an isolated pair of neutral Pd and Tl atoms, lowest electronic state found, head-on collision, by centre-of-mass energy / scalar-relativistic CCSD(T) (remark: not checked against measurements; lacks spin-orbit coupling, which matters here) / minimum interatomic separation R_min in a collision at 1 eV 2.022 angstrom / minimum interatomic separation R_min in a collision at 3 eV 1.926 angstrom / minimum interatomic separation R_min in a collision at 10 eV 1.751 angstrom / minimum interatomic separation R_min in a collision at 30 eV 1.537 angstrom / minimum interatomic separation R_min in a collision at 100 eV 1.265 angstrom / minimum interatomic separation R_min in a collision at 300 eV 1.008 angstrom
pair of neutral Ti and Br atoms in vacuum, lowest-energy state found, zero impact parameter, as a function of c.m. collision energy / scalar-relativistic MP2 (remark: not checked against measurements) / minimum interatomic separation R_min in a collision at 1 eV 1.761 angstrom / minimum interatomic separation R_min in a collision at 3 eV 1.693 angstrom / minimum interatomic separation R_min in a collision at 10 eV 1.536 angstrom / minimum interatomic separation R_min in a collision at 30 eV 1.321 angstrom / minimum interatomic separation R_min in a collision at 100 eV 1.041 angstrom / minimum interatomic separation R_min in a collision at 300 eV 0.794 angstrom
pair of neutral Rb and Tl atoms in vacuum, lowest-energy state found, zero impact parameter, as a function of c.m. collision energy / scalar-relativistic CCSD(T) (remark: not checked against measurements; lacks spin-orbit coupling, which matters here) / minimum interatomic separation R_min in a collision at 1 eV 2.573 angstrom / minimum interatomic separation R_min in a collision at 3 eV 2.273 angstrom / minimum interatomic separation R_min in a collision at 10 eV 1.907 angstrom / minimum interatomic separation R_min in a collision at 30 eV 1.575 angstrom / minimum interatomic separation R_min in a collision at 100 eV 1.242 angstrom
an isolated pair of neutral Ne and K atoms, lowest electronic state found, head-on collision, by centre-of-mass energy / scalar-relativistic Hartree-Fock (remark: not checked against measurements) / minimum interatomic separation R_min in a collision at 1 eV 2.066 angstrom / minimum interatomic separation R_min in a collision at 3 eV 1.780 angstrom / minimum interatomic separation R_min in a collision at 10 eV 1.473 angstrom / minimum interatomic separation R_min in a collision at 30 eV 1.164 angstrom / minimum interatomic separation R_min in a collision at 100 eV 0.816 angstrom / minimum interatomic separation R_min in a collision at 300 eV 0.594 angstrom
pair of neutral Li and Hg atoms in vacuum, lowest-energy state found, zero impact parameter, as a function of c.m. collision energy / scalar-relativistic PBE0 (remark: not checked against measurements) / minimum interatomic separation R_min in a collision at 1 eV 2.002 angstrom / minimum interatomic separation R_min in a collision at 3 eV 1.715 angstrom / minimum interatomic separation R_min in a collision at 10 eV 1.361 angstrom / minimum interatomic separation R_min in a collision at 30 eV 1.065 angstrom / minimum interatomic separation R_min in a collision at 100 eV 0.780 angstrom / minimum interatomic separation R_min in a collision at 300 eV 0.554 angstrom
pair of neutral Li and Pd atoms in vacuum, lowest-energy state found, zero impact parameter, as a function of c.m. collision energy / scalar-relativistic LDA (remark: not checked against measurements) / minimum interatomic separation R_min in a collision at 1 eV 1.440 angstrom / minimum interatomic separation R_min in a collision at 3 eV 1.328 angstrom / minimum interatomic separation R_min in a collision at 10 eV 1.138 angstrom / minimum interatomic separation R_min in a collision at 30 eV 0.935 angstrom / minimum interatomic separation R_min in a collision at 100 eV 0.700 angstrom / minimum interatomic separation R_min in a collision at 300 eV 0.4991 angstrom
pair of neutral N and V atoms in vacuum, lowest-energy state found, zero impact parameter, as a function of c.m. collision energy / scalar-relativistic LDA (remark: not checked against measurements) / minimum interatomic separation R_min in a collision at 1000 eV 0.3462 angstrom / minimum interatomic separation R_min in a collision at 3000 eV 0.2138 angstrom
pair of neutral Ne and Al atoms in vacuum, lowest-energy state found, zero impact parameter, as a function of c.m. collision energy / scalar-relativistic PBE0 (remark: not checked against measurements) / minimum interatomic separation R_min in a collision at 1 eV 1.894 angstrom / minimum interatomic separation R_min in a collision at 3 eV 1.539 angstrom / minimum interatomic separation R_min in a collision at 10 eV 1.235 angstrom / minimum interatomic separation R_min in a collision at 30 eV 1.006 angstrom / minimum interatomic separation R_min in a collision at 100 eV 0.776 angstrom / minimum interatomic separation R_min in a collision at 300 eV 0.534 angstrom
pair of neutral B and Cd atoms in vacuum, lowest-energy state found, zero impact parameter, as a function of c.m. collision energy / scalar-relativistic PBE0 (remark: not checked against measurements) / minimum interatomic separation R_min in a collision at 1 eV 1.805 angstrom / minimum interatomic separation R_min in a collision at 3 eV 1.621 angstrom / minimum interatomic separation R_min in a collision at 10 eV 1.344 angstrom / minimum interatomic separation R_min in a collision at 30 eV 1.077 angstrom / minimum interatomic separation R_min in a collision at 100 eV 0.812 angstrom / minimum interatomic separation R_min in a collision at 300 eV 0.605 angstrom
an isolated pair of neutral Sr and Sn atoms, lowest electronic state found, head-on collision, by centre-of-mass energy / scalar-relativistic r²SCAN (remark: not checked against measurements) / minimum interatomic separation R_min in a collision at 1 eV 2.339 angstrom / minimum interatomic separation R_min in a collision at 3 eV 2.147 angstrom / minimum interatomic separation R_min in a collision at 10 eV 1.839 angstrom / minimum interatomic separation R_min in a collision at 30 eV 1.540 angstrom / minimum interatomic separation R_min in a collision at 100 eV 1.214 angstrom / minimum interatomic separation R_min in a collision at 300 eV 0.940 angstrom
pair of neutral P and Pb atoms in vacuum, lowest-energy state found, zero impact parameter, as a function of c.m. collision energy / scalar-relativistic Hartree-Fock (remark: not checked against measurements; lacks spin-orbit coupling, which matters here) / minimum interatomic separation R_min in a collision at 1 eV 2.046 angstrom / minimum interatomic separation R_min in a collision at 3 eV 1.901 angstrom / minimum interatomic separation R_min in a collision at 10 eV 1.653 angstrom / minimum interatomic separation R_min in a collision at 30 eV 1.396 angstrom / minimum interatomic separation R_min in a collision at 100 eV 1.095 angstrom
pair of neutral As and Au atoms in vacuum, lowest-energy state found, zero impact parameter, as a function of c.m. collision energy / scalar-relativistic ωB97M-V (remark: not checked against measurements) / minimum interatomic separation R_min in a collision at 1000 eV 0.685 angstrom / minimum interatomic separation R_min in a collision at 3000 eV 0.505 angstrom
pair of neutral Te and Ta atoms in vacuum, lowest-energy state found, zero impact parameter, as a function of c.m. collision energy / scalar-relativistic PBE0 (remark: not checked against measurements) / minimum interatomic separation R_min in a collision at 300 eV 0.995 angstrom / minimum interatomic separation R_min in a collision at 1000 eV 0.744 angstrom / minimum interatomic separation R_min in a collision at 3000 eV 0.548 angstrom
an isolated pair of neutral Mn and Sb atoms, lowest electronic state found, head-on collision, by centre-of-mass energy / scalar-relativistic LDA (remark: not checked against measurements) / minimum interatomic separation R_min in a collision at 1000 eV 0.613 angstrom / minimum interatomic separation R_min in a collision at 3000 eV 0.4368 angstrom
pair of neutral N and Te atoms in vacuum, lowest-energy state found, zero impact parameter, as a function of c.m. collision energy / scalar-relativistic PBE0 (remark: not checked against measurements) / minimum interatomic separation R_min in a collision at 1000 eV 0.4553 angstrom / minimum interatomic separation R_min in a collision at 3000 eV 0.2906 angstrom
pair of neutral P and Se atoms in vacuum, lowest-energy state found, zero impact parameter, as a function of c.m. collision energy / scalar-relativistic LDA (remark: not checked against measurements) / minimum interatomic separation R_min in a collision at 1 eV 1.569 angstrom / minimum interatomic separation R_min in a collision at 3 eV 1.522 angstrom / minimum interatomic separation R_min in a collision at 10 eV 1.408 angstrom / minimum interatomic separation R_min in a collision at 30 eV 1.232 angstrom / minimum interatomic separation R_min in a collision at 100 eV 0.967 angstrom / minimum interatomic separation R_min in a collision at 300 eV 0.720 angstrom
pair of neutral Ca and Ge atoms in vacuum, lowest-energy state found, zero impact parameter, as a function of c.m. collision energy / scalar-relativistic Hartree-Fock (remark: not checked against measurements) / minimum interatomic separation R_min in a collision at 1000 eV 0.526 angstrom / minimum interatomic separation R_min in a collision at 3000 eV 0.3577 angstrom
an isolated pair of neutral Ni and Hf atoms, lowest electronic state found, head-on collision, by centre-of-mass energy / scalar-relativistic PBE0 (remark: not checked against measurements) / minimum interatomic separation R_min in a collision at 300 eV 0.844 angstrom / minimum interatomic separation R_min in a collision at 1000 eV 0.641 angstrom / minimum interatomic separation R_min in a collision at 3000 eV 0.4669 angstrom
an isolated pair of neutral I and Hf atoms, lowest electronic state found, head-on collision, by centre-of-mass energy / scalar-relativistic PBE0 (remark: not checked against measurements; lacks spin-orbit coupling, which matters here) / minimum interatomic separation R_min in a collision at 1 eV 2.052 angstrom / minimum interatomic separation R_min in a collision at 3 eV 1.974 angstrom / minimum interatomic separation R_min in a collision at 10 eV 1.805 angstrom / minimum interatomic separation R_min in a collision at 30 eV 1.574 angstrom / minimum interatomic separation R_min in a collision at 100 eV 1.268 angstrom
pair of neutral Ni and In atoms in vacuum, lowest-energy state found, zero impact parameter, as a function of c.m. collision energy / scalar-relativistic r²SCAN (remark: not checked against measurements) / minimum interatomic separation R_min in a collision at 1 eV 1.857 angstrom / minimum interatomic separation R_min in a collision at 3 eV 1.748 angstrom / minimum interatomic separation R_min in a collision at 10 eV 1.565 angstrom / minimum interatomic separation R_min in a collision at 30 eV 1.351 angstrom / minimum interatomic separation R_min in a collision at 100 eV 1.093 angstrom / minimum interatomic separation R_min in a collision at 300 eV 0.851 angstrom
pair of neutral Ge and Ba atoms in vacuum, lowest-energy state found, zero impact parameter, as a function of c.m. collision energy / scalar-relativistic CCSD(T) (remark: not checked against measurements) / minimum interatomic separation R_min in a collision at 1000 eV 0.669 angstrom / minimum interatomic separation R_min in a collision at 3000 eV 0.4719 angstrom
pair of neutral Nb and Ta atoms in vacuum, lowest-energy state found, zero impact parameter, as a function of c.m. collision energy / scalar-relativistic Hartree-Fock (remark: not checked against measurements; lacks spin-orbit coupling, which matters here) / minimum interatomic separation R_min in a collision at 3 eV 1.895 angstrom / minimum interatomic separation R_min in a collision at 10 eV 1.633 angstrom / minimum interatomic separation R_min in a collision at 30 eV 1.412 angstrom / minimum interatomic separation R_min in a collision at 100 eV 1.161 angstrom
pair of neutral La and Pt atoms in vacuum, lowest-energy state found, zero impact parameter, as a function of c.m. collision energy / scalar-relativistic PBE0 (remark: not checked against measurements) / minimum interatomic separation R_min in a collision at 300 eV 1.019 angstrom / minimum interatomic separation R_min in a collision at 1000 eV 0.773 angstrom / minimum interatomic separation R_min in a collision at 3000 eV 0.572 angstrom
pair of neutral Tc and Pd atoms in vacuum, lowest-energy state found, zero impact parameter, as a function of c.m. collision energy / scalar-relativistic MP2 (remark: not checked against measurements; far from CCSD(T), as second order isn't enough) / minimum interatomic separation R_min in a collision at 10 eV 1.573 angstrom